Calculated properties

zincblende gallium monoarsenide (F-43m), complex of an As antisite on the Ga site and substitutional Cu on the Ga site (As_Ga–Cu_Ga), charge 0, atom: As with 4 As at 2.49 to 2.50 Å, part of the defect; r2SCAN; Bader charge of As (ground state): 0.07 e; change in the Bader charge of As (from the perfect crystal): 0.74 e